Simulation summary

Compound & System & Method & Remark & Result \\
\hline
Au_2 on clean Si(100)-p(2×2) with buckled dimers & lowest heaped or upright form & r²SCAN+rVV10 & the heaped form may be barely stable, or a saddle & shortest Au-Au bond length in the cluster 2.52 Å; d_min to surface Si 2.26 Å; net atomic charge summed over the cluster, Bader method -0.79 e; total Hirshfeld spin moment of the cluster 0.0 Bohr magnetons; energy to detach the cluster from the support with its shape held frozen (positive if bound) 2.50 eV \\
V_O near the a-HfO2/a-InGa3Zn2O8 interface & 6.3 Å into the amorphous InGa3Zn2O8 from interface 1, at a site bonded to 2 Ga + 1 In & HSE & one site in one model; a metastable level; the glass itself may hold the carrier; a nearby site is lower; a lower state of another sort isn't counted; a lower structure may be missing; this method missed its lab check & defect level (+2/+1) above EV of a-InGa3Zn2O8 2.75 eV; (+2/+1) charge transition level below the CBM of amorphous InGa3Zn2O8 0.11 eV; defect level (+2/+1) above EV of a-HfO2 2.38 eV; (+2/+1) charge transition level below the CBM of amorphous HfO2 3.18 eV \\
amorphous 4:2:3 indium-gallium-zinc oxide & metal with a share of the trapped electrons at an O vacancy holding one H (charge -1; with two electrons trapped on metals) & HSE06 ΔSCF on r²SCAN geometries & not checked against measurements; a learned potential made the glass; most sites may ionize in a larger cell; some sites include a lasting rearrangement of the glass; most sites are probably less stable than at charge +1 & In 3d binding energy shift scatter (1σ, 18 sites where the selected atom is In) 0.32 eV \\
single Co adatom on free-standing pristine monolayer h-BN under 4% biaxial tensile strain & at the transition state for passing through & r²SCAN+rVV10 & - & distance of the atom from the monolayer mid-plane 0.37 Å; Bader charge of Co 0.35 e; Hirshfeld spin population of Co, N↑ − N↓ 1.01 Bohr magnetons; total magnetic moment 1 Bohr magnetons; shortest Co–B interatomic distance 1.78 Å; shortest Co–N interatomic distance 1.81 Å \\
wurtzite-structure ZnO containing 4.17 at.% lithium and 4.17 at.% boron relative to total cations & stress-free, one quasi-random Zn44Li2B2O48 cell & GGA-PBEsol & not checked against measurements & vL along c at constant D 6.39 km/s \\
decomposition of surface-bound CH2CHCCH2 to surface-bound CH2CHCCH and hydrogen adatom on Ir(211) & - & optB88-vdW//rev-vdW-DF2 & the same calculation in rev-vdW-DF2 missed its lab check & Ea from the adsorbed reactant 0.68 eV \\
gas-phase dissociative ionization e⁻ + GaMe2(SiCl3) → GaMe2⁺ + SiCl3 + 2 e⁻ & - & ωB97M-V//ωB97X-D3(BJ) & not checked against measurements & thermodynamic energy threshold E_thr at 0 K 9.03 eV \\
bare (-111) surface of monoclinic HfO2 & Cl atom (bonded to Hf of the surface) of reacted Si2Cl6 (split into Cl4Si2 (on Hf and O) and 2 × Cl (on Hf)), coverage 0.76 per nm² & r²SCAN on r²SCAN+rVV10 geometries & other products may be lower & net Bader charge of the chlorine atom in the ground state -0.71 e; atoms-in-molecules (AIM) charge on Cl with the core vacancy present and its charge counted 0.04 e; change in adsorbate Bader electron population from the ground state to the core-hole state (overestimates electron transfer) 0.21 \\
cyclo[CH(O)CH2CH2CHCHCH]* → chd* + O* on Ru(10-11) & chd: 1,3-cyclohexadiene & harmonic transition-state theory on optB88-vdW//rev-vdW-DF2 & the same calculation in rev-vdW-DF2 missed its lab check on barriers & log10 of the forward rate coefficient in s⁻¹ at 200 °C 9.4; log10 of the forward rate coefficient in s⁻¹ at 300 °C 10.2; log10 of the forward rate coefficient in s⁻¹ at 400 °C 10.8; 300 °C reverse rate constant per site at unit coverages, log10(k/s⁻¹) 1.8 \\
the reaction acac* + CH3OH* → Hacac* + CH3O* on Mo(110) & Hacac: acetylacetone (enol), acac: acetylacetonate & harmonic transition-state theory on optB88-vdW//rev-vdW-DF2 & the same calculation in rev-vdW-DF2 missed its lab check on barriers; a lower minimum lies just before the saddle & log10 of the forward rate constant in site⁻¹ s⁻¹ at 200 °C and unit coverages 10.5; log10 of the forward rate constant in site⁻¹ s⁻¹ at 300 °C and unit coverages 10.7; log10 of the forward rate constant in site⁻¹ s⁻¹ at 400 °C and unit coverages 10.7 \\
β-Ga2O3 (space group C2/m) doped with 1.6×10²¹ cm⁻³ Y (4.17% substitution on the Ga sublattice) & periodic array of neutral dopants, site beside 6 O, at the undoped r2SCAN lattice, site symmetry m, no spin-orbit coupling & TASK on r²SCAN geometries & not checked against measurements & dopant scattering strength for electrons 1.21 eV from the band edge at scattering vector 0.67 Å⁻¹, as rms matrix element times cell volume 49 eV Å³ \\
reaction CHCHC* → C2H2* + C* on Ni/Si-terminated NiSi(010) (axes b < a < c) & - & harmonic transition-state theory on RPBE//rev-vdW-DF2 & the barrier may be too low, as DFT didn't follow the whole path & log10 of the forward rate coefficient in s⁻¹ at 200 °C -0.6; log10 of the forward rate coefficient in s⁻¹ at 300 °C 1.8; log10 of the forward rate coefficient in s⁻¹ at 400 °C 3.5; 300 °C reverse rate constant per site at unit coverages, log10(k/s⁻¹) 5.4 \\